Computed values

DFT (r2SCAN) predicts that BaPtAl2 (R-3m) has a heat of formation of -0.81 eV/atom.